Calculated properties

compound, symmetry, system, functional, highest local vibrational mode (LVM) frequency with only this atom allowed to move [1/cm]
4H-SiC, P63mc, "C on Si's site next to N on C's site, 4H polytype, charge -1, Cs symmetry, atom: the defect's N, with 3 Si as neighbours", PBEsol at r2SCAN's lattice, 750